Calculated properties

formula; symmetry; system; theory; ionization potential [eV]
SrCa5Se6; C2/m; (010) surface, 12.6 Å film; HSE06; 5.0
(1 0 0)-oriented AgCaS3Y surface; P21/m; 21.9 Å slab; mBEEF; 5.8